Calculated properties

- V_O complex with 2 N replacing 2 neighboring O, near the a-SiO2/a-InGaZnO4 interface, in the amorphous InGaZnO4, 2.2 Å away from interface 1: HSE06 (remark: one site in one model; shallow levels aren't counted) stable charge with the Fermi level at the VBM of amorphous InGaZnO4 2 e, stable charge with the Fermi level at the CBM of amorphous InGaZnO4 0.00 e
- Zn_Al near the a-Al2O3/a-InGaZnO4 interface, 0.0 Å deep in the a-InGaZnO4 layer measured from interface 1, bonded to 5 O: HSE06 (remark: one site in one model; shallow levels aren't counted) stable charge with the Fermi level at the VBM of amorphous InGaZnO4 1 e, stable charge with the Fermi level at the CBM of amorphous InGaZnO4 -1 e